Simulation summary

## Nb3S2 [I4/mmm]
r2SCAN+D4 results
calculated band gap: 0.0 eV

## WMoO6 [P3]
r2SCAN+U results
calculated band gap: 2.6 eV